Simulation summary

cubic CrRhAl₂ [Fm3̄m] by DFT-r2SCAN -> imaginary dielectric function ε_2 (interband only) at 0.5 eV 16, imaginary dielectric function ε_2 (interband only) at 0.75 eV 15, imaginary dielectric function ε_2 (interband only) at 1 eV 17, imaginary dielectric function ε_2 (interband only) at 1.25 eV 15, imaginary dielectric function ε_2 (interband only) at 1.5 eV 14, imaginary dielectric function ε_2 (interband only) at 2 eV 12
tetragonal Sr₂MgPd₄As₃ [P4̄m2] by DFT-r2SCAN -> imaginary dielectric function ε_2 (interband only) at 0.5 eV 64, imaginary dielectric function ε_2 (interband only) at 0.75 eV 32, imaginary dielectric function ε_2 (interband only) at 1 eV 23, imaginary dielectric function ε_2 (interband only) at 1.25 eV 15, imaginary dielectric function ε_2 (interband only) at 1.5 eV 17, imaginary dielectric function ε_2 (interband only) at 2 eV 9.9
W2Ru5Ir [I4/mmm] by DFT-r2SCAN -> imaginary dielectric function ε_2 (interband only) at 0.5 eV 77, imaginary dielectric function ε_2 (interband only) at 0.75 eV 50, imaginary dielectric function ε_2 (interband only) at 1 eV 60, imaginary dielectric function ε_2 (interband only) at 1.25 eV 52, imaginary dielectric function ε_2 (interband only) at 1.5 eV 56, imaginary dielectric function ε_2 (interband only) at 2 eV 40
trigonal BaLaCu₂Ge₂ [P3̄m1] by DFT-r2SCAN -> imaginary dielectric function ε_2 (interband only) at 3 eV 9.0, imaginary dielectric function ε_2 (interband only) at 5 eV 7.5
CeTe [Pm-3m] by r2SCAN+rVV10 -> imaginary dielectric function ε_2 (interband only) at 0.5 eV 24, imaginary dielectric function ε_2 (interband only) at 0.75 eV 20, imaginary dielectric function ε_2 (interband only) at 1 eV 11, imaginary dielectric function ε_2 (interband only) at 1.25 eV 9.5, imaginary dielectric function ε_2 (interband only) at 1.5 eV 7.1, imaginary dielectric function ε_2 (interband only) at 2 eV 4.4
hexagonal Sc₂Ni₃Zn [P6₃/mmc] by DFT-r2SCAN -> imaginary dielectric function ε_2 (interband only) at 3 eV 11, imaginary dielectric function ε_2 (interband only) at 5 eV 5.9
orthorhombic VMo₂B₂ [Cmmm] by DFT-r2SCAN -> imaginary dielectric function ε_2 (interband only) at 3 eV 20, imaginary dielectric function ε_2 (interband only) at 5 eV 15
orthorhombic Nb₂Ni₃Ru₃ [Pmmm] by DFT-r2SCAN -> imaginary dielectric function ε_2 (interband only) at 0.5 eV 79, imaginary dielectric function ε_2 (interband only) at 0.75 eV 50, imaginary dielectric function ε_2 (interband only) at 1 eV 43, imaginary dielectric function ε_2 (interband only) at 1.25 eV 48, imaginary dielectric function ε_2 (interband only) at 1.5 eV 54, imaginary dielectric function ε_2 (interband only) at 2 eV 45
rhombohedral MgCo₃Si₇ [R3̄c] by DFT-r2SCAN -> imaginary dielectric function ε_2 (interband only) at 3 eV 21, imaginary dielectric function ε_2 (interband only) at 5 eV 18
Na3Sn4Cl12 [Im-3] by r2SCAN+rVV10 -> imaginary dielectric function ε_2 (interband only) at 3 eV 1.3, imaginary dielectric function ε_2 (interband only) at 5 eV 1.5
tetragonal Y₃ScGa₁₂ [P4/mmm] by DFT-r2SCAN -> imaginary dielectric function ε_2 (interband only) at 3 eV 13, imaginary dielectric function ε_2 (interband only) at 5 eV 7.1
tetragonal YNi₄Zn₈ [I4/mmm] by DFT-r2SCAN -> imaginary dielectric function ε_2 (interband only) at 0.5 eV 72, imaginary dielectric function ε_2 (interband only) at 0.75 eV 37, imaginary dielectric function ε_2 (interband only) at 1 eV 27, imaginary dielectric function ε_2 (interband only) at 1.25 eV 18, imaginary dielectric function ε_2 (interband only) at 1.5 eV 15, imaginary dielectric function ε_2 (interband only) at 2 eV 17